formula; symmetry; case; theory; remark; result
NbInO2; R-3m; on the lattice of VInO2; MACE-MPA-0 (machine-learned potential); without LO-TO splitting; highest zone-center phonon frequency 537 cm-1
Cd2Zn2Se3Te; R3m; -; PET-OMAD-S (machine-learned potential); -; lowest optical phonon at the zone centre (negative if imaginary) 28.62 cm⁻¹
cubic MgZnSi; F-43m; at the lattice parameters of MgZnGa; DFT-PBEsol; -; phonon-limited resistivity at 300 K 20.3 μΩ cm
BeS; P42/mnm; +4.5% biaxial strain in the (001) plane, other dimensions held; HSE06+BSE; -; refractive index at 589 nm with excitons 2.390